## tetragonal HfVMoN (space group P4/nmm)
r2SCAN results
shear modulus G: 130 GPa
Young's modulus of elasticity: 329 GPa

## tetragonal Cs2NiO2 (space group I4/mmm)
PBE results
enthalpy of formation: -1.13 eV atom⁻¹